Calculated properties

## W-for-Ni substitution at the NiAl(110)‖bcc-Ta(110) coincidence interface, solute on the most compressed Ni position, 1 solute per 0.70 nm² of interface area, 2:3 surface unit-cell matching, 0° relative rotation, Ta strains 0.1% and 0.1%
r2SCAN results
remark: not checked against measurements; an idealized interface, with no sites tried inside the Ta
segregation energy from a substitutional site in bulk NiAl (negative if bound): 0.03 eV

## Ru substituting for Ni at the coincidence interface of NiAl(110) with Ru(0001), one solute atom per 0.93 nm², matched at 8:15 surface cells, rotated by 30°, Ru strained by -0.2% and -2.2%
RPBE results
remark: not checked against measurements; an idealized interface, with no sites tried inside the Ru
segregation energy from a substitutional site in bulk NiAl (negative if bound) (most stable site): -0.11 eV